Formula; Symmetry; Case; Method; Result
Ni2Pt7; -; (11-20) film, around 7 Å thick, {211} surface in the parent cubic setting, substitutional Au on the outermost Pt sites; HSE06; "mean density of states in a window of roughly ±0.2 eV centred on E_F 0.352 states/eV per atom; spin polarization near E_F -20.57 %; largest local magnetic moment (spin contribution) 1.488 Bohr magnetons"
AuAsTe; C2/m; -; HSE06; mean density of states in a window of roughly ±0.2 eV centred on E_F 0.246 states/eV per atom